adlayer of iPr-amd on Al/Ni-terminated NiAl(110), 1.64 nm² cell, iPr-amd: N,N'-diisopropylacetamidinate by RPBE//rev-vdW-DF2 (remark: not checked against measurements; a forced packing, past saturation) -> mean formation energy per adsorbate (2.4 per nm², against CH4(g), NH3(g) and H2(g)) 10.83 eV
clean W(110), reaction [C5H4N]* + Hf(MeCp)2Me(OMe) → Me* + [C5H4N]Hf(MeCp)2(OMe)* (Hf(MeCp)2Me(OMe) = methoxo(methyl)bis(methylcyclopentadienyl)hafnium) at a full inhibitor layer of pyridine (bound by pyridine → C5H4N* + ½ H2; 4.7 per nm²), less one molecule per cell,, 10 Pa gas pressure, 1.48 nm² cell by transition-state theory on rev-vdW-DF2//r2SCAN+rVV10 (remark: not checked against measurements; from a constrained structure, not a true saddle; the product can fall back, so it assumes a further step that takes 1 s; the top may be a constrained point on the way into the layer; with estimated vibrations) -> log10 of the net rate per site in s⁻¹, ignoring competing reactions (150 °C) -14.1, log10 of the net rate per site in s⁻¹, ignoring competing reactions (250 °C) -14.7, log10 of the net rate per site in s⁻¹, ignoring competing reactions (350 °C) -15.1
non-crystalline In-Zn oxide of metal composition In:Zn = 1:3, O atom (bonded to 1 In and 3 Zn; 3.13 Å from the defect) at an O vacancy holding one H (charge +1; as H on metal; the missing O was bonded to 1 In and 3 Zn; nearest metals Zn at 1.9 Å, Zn at 2.0 Å, In at 2.3 Å, Zn at 2.4 Å and Zn at 3.1 Å) by r²SCAN (remark: such values missed their lab check; a learned potential made the glass) -> quadrupole coupling C_Q of ¹⁷O -1.27 MHz, field-gradient asymmetry η 0.15
pair of neutral Pt and Hg atoms in vacuum, spin treatment: unrestricted, state: lowest found by scalar-relativistic Hartree-Fock (remark: unlike r2SCAN's) -> net number of unpaired spins (0.45 Å apart) 2, net number of unpaired spins (2.2 Å apart) 2, net number of unpaired spins (2.4 Å apart) 2
dissociative electron attachment to gas-phase RhHCl yielding Cl⁻ and RhH by r2SCAN-D4//ωB97X-D3(BJ) (remark: not checked against measurements) -> thermochemical threshold energy at 0 K -0.27 eV
a-SiO2 (4.1 OH/nm²), reaction O-H* + HfCp(NMe2)3 → O-Hf(NMe2)3* + CpH (HfCp(NMe2)3 = (cyclopentadienyl)tris(dimethylamido)hafnium), 10 Pa gas pressure, 1.45 nm² cell by transition-state theory on r2SCAN+rVV10 (remark: this method missed its lab check on sticking probabilities; a lower path may exist; one patch of a glass that a learned potential made; the slab has a lower form; with estimated vibrations) -> log10 of the prefactor of the reaction from the adsorbed state in s⁻¹ (250 °C) 11.8, log10 of the rate constant of the reaction from the adsorbed state in s⁻¹ (250 °C) -3.1
amorphous 2:1:1 indium-gallium-zinc oxide, Zn atom (neighbours O at 1.90, 1.91, 2.05 and 2.31 Å; nearest metal Ga at 3.21 Å; 3.06 Å from the defect) at an O vacancy (charge +2; the missing O was bonded to 3 In and 1 Zn; nearest metals In at 2.1 Å, In at 2.4 Å, Zn at 2.5 Å, In at 2.8 Å and Zn at 3.1 Å) by HSE06 ΔSCF on r2SCAN geometries (remark: not checked against measurements; a learned potential made the glass; includes a lasting rearrangement of the glass; without the cell's charged background, about 0.2 eV higher per unit of positive charge) -> core-level Zn 2p binding-energy shift (relative to its element's mean in the defect-free film) 0.13 eV
reaction Ti(N(CH3)2)2(NH3)* → Ti(N(CH3)2)2(NH2)* + H* on N/Ti-terminated TiN(100) by harmonic transition-state theory on r2SCAN+rVV10//rev-vdW-DF2 (remark: the same calculation in rev-vdW-DF2 missed its lab check on barriers; the barrier may be too low, as DFT didn't follow the whole path) -> log10 of the forward rate constant in s⁻¹ (200 °C) 9.1, log10 of the forward rate constant in s⁻¹ (300 °C) 9.7, log10 of the forward rate constant in s⁻¹ (400 °C) 10.1, log10 of the backward rate constant in s⁻¹ (300 °C, per site at unit coverages) 4.6
amorphous HfO2 with 6.7 OH per nm², reaction O-H* + HfI4 → O-HfI3* + HI at a full inhibitor layer of acetylacetone (enol) (bound by Hacac + OH* → C5H7O2* + H2O; 3.3 per nm²), less one molecule per cell,, 1.19 nm² cell, gas at 10 Pa by transition-state theory on HSE06-D3(BJ)//r2SCAN+rVV10 (remark: not checked against measurements; an unconfirmed saddle; one patch of a glass that a learned potential made; with estimated vibrations) -> Arrhenius activation energy of the reaction from the adsorbed state (250 °C) 1.34 eV, log10 of the rate constant of the reaction from the adsorbed state in s⁻¹ (250 °C) 0.2, log10 of the reverse rate constant in s⁻¹ (250 °C) -0.6, log10 of the reaction probability per collision (250 °C) 0.0
[Cu(H2O)4]⁺(aq) + NO3⁻(aq) ⇌ [Cu(NO3)(H2O)3](aq) + H2O, ligand, in any protonation state: nitrate by ωB97M-V/C-PCM//B3LYP-D4 with no outer waters (remark: the same calculation in ωB97M-V/SMD missed its lab check) -> log10 of the binding constant at 25 °C 1.6
2H-MoS2 (P63/mmc), S-site Bi by r2SCAN+rVV10 with HSE06 band edges (remark: this method missed its lab check on levels) -> zero phonon line (electron capture at charge 0) 1.14 eV, relaxation energy (electron capture at charge 0) 0.06 eV, emission width at 300 K (electron capture at charge 0) 0.13 eV
gaseous PF4, name: phosphorus tetrafluoride by ωB97M-V//ωB97X-D3(BJ) -> F 2p share of the extra electron's orbital in the relaxed anion 41 %, P 3s share of the extra electron's orbital in the relaxed anion 31 %, P 3p share of the extra electron's orbital in the relaxed anion 24 %, share of the extra electron's orbital in the relaxed anion that lies outside the free atoms' occupied shells 5 %, root-mean-square radius of the extra electron's orbital in the relaxed anion 1.6 Å
O replacing N in the TiN(001) / a-HfO2 / TiN(001) stack, interface 1, electrode-side interfacial plane, coordination 5 Ti, 8.6×10^13 cm^-2 by HSE06 (remark: one site in one model; only its sign was checked against measurements) -> shift of the electron barrier (positive if the effective work function rises) -0.04 eV
InGaZnO4 in the amorphous state, Ga atom (neighbours O at 1.85, 1.85 and 1.88 Å; nearest metal Zn at 2.69 Å; 1.95 Å from the defect) with the most spin in its sphere at an O vacancy (charge +1; the missing O was bonded to 1 In, 1 Ga and 1 Zn; nearest metals Zn at 1.9 Å, Ga at 2.0 Å, In at 2.6 Å, Ga at 2.6 Å and In at 2.9 Å) by HSE06 on r2SCAN geometries (remark: not checked against measurements; a learned potential made the glass; it may ionize in a larger cell; this method's Ga and In couplings were 30 to 70% too small in two measured radicals; the isotropic part lacks core polarization; this form is never the stable one in HSE06) -> isotropic ⁶⁹Ga hyperfine coupling 2124 MHz, principal ⁶⁹Ga hyperfine value (smallest in size) 2047 MHz, principal ⁶⁹Ga hyperfine value (middle in size) 2048 MHz, principal ⁶⁹Ga hyperfine value (largest in size) 2278 MHz
wurtzite AlN with Be on 12.5% of the cation sites and compensating vacancies on 4.17% of the N sites, stress-free, one quasi-random Al42Be6N46 cell by LDA (remark: the same calculation in r2SCAN+rVV10 missed its lab check) -> optical permittivity perpendicular to c 4.46, optical permittivity along c 4.68
single Ta atom on suspended single-layer GaS with one V_S in the top face, at the lowest-energy site by r2SCAN+rVV10 -> height above the sheet's mid-plane 0.11 Å, Bader charge of Ta 0.80 e, Hirshfeld moment of Ta 0.57 μB, net spin moment 1 μB, shortest Ta-Ga distance 2.50 Å, shortest Ta-S distance 2.68 Å
free-standing 2H-MoTe2 ML with Ti at one Mo site and an H atom adsorbed beside it by r2SCAN+rVV10 (remark: the same atoms are lower as another defect; a lower bound, as the guest's own compounds aren't counted; not checked against measurements) -> formation energy when neutral (Mo-rich, with Ti from hcp Ti and H from H2 gas) -0.14 eV, formation energy when neutral (Te-rich, with Ti from hcp Ti and H from H2 gas) -0.80 eV
gaseous RhF5 by PW6B95-D3(BJ)//ωB97X-D3(BJ) (remark: the singlet is spin-contaminated, so the true gap may be twice this) -> energy of the singlet relative to the triplet 23.0 kJ/mol
interstitial Ru in a-SiCN:H with 21 at.% H, energetically preferred site of each cell, arithmetic mean over cells by r²SCAN (remark: not checked against measurements; the glass is a bond-switching model; the guest binds to a flaw of the glass in some cells; charge or spin leaves the guest in some cells; inside a band) -> transition level above valence band (+4/+3) -1.38 eV, transition level above valence band (+2/+1) -0.23 eV
[Hf(SO3)(OH)2(H2O)3] in aqueous solution, pentagonal bipyramidal, singlet, ligand bound by 2 O; ligand, in any protonation state: sulfite by B3LYP-D4/C-PCM with no outer waters -> O-H bond length of the most positive H 0.971 Å, zero-point energy 288.7 kJ/mol, coordination number of Hf 7
otherwise hydrogen-terminated Ge(110) surface, reaction PH2C(CH3)3(g) → PHC(CH3)3* + H* (dissociative adsorption) at two bonded surface atoms (bare Ge and bare Ge), 1.36 nm² slab cell by r2SCAN+rVV10 -> length of the new P-Ge bond in the product 2.35 Å, length of the new H-Ge bond in the product 1.54 Å
(0001) face of β-Si3N4 (6.0 NH2 + 6.0 NH per nm²) after adsorption of 4.0 HCl per nm², lateral cell area of 1.50 nm² by r2SCAN+rVV10 -> mean Bader charge before the modification (lifted surface N bonded to 2 H of the added atoms) -1.57 e, mean Bader charge after the modification (lifted surface N bonded to 2 H of the added atoms) -1.13 e
Ru(0001)-(1×1)-H with H in all fcc hollows, surface Ru atom (bonded to 3 H and 9 Ru, and to C of the adsorbate; level with the adsorbate-free surface's top heavy atom) beside reacted C2H2 (turned into C2H3 (with H from the slab, on Ru)), at a coverage of 0.99/nm² by RPBE ΔSCF on r2SCAN+rVV10 geometries (remark: other products may be lower) -> core-level Ru 3d5/2 binding energy (from the Fermi level, calibrated to one measured line) 279.91 eV, core-level Ru 3d5/2 binding-energy shift (relative to the substrate's own line) -0.09 eV
bare (111) surface of Cu2O, ordered monolayer of the thiol C11H24OS (R-SH → RS* + H*, R = 11-hydroxyundecyl, H* on a surface anion), grafting density 3.23 molecules/nm², 1 per simulation cell by BEEF-vdW on rev-vdW-DF2 geometries (remark: not checked against measurements; a non-stoichiometric surface may be more stable; includes a rearrangement of the surface) -> reaction energy per molecule (from the uncoated surface and the gas, negative if favourable) -2.30 eV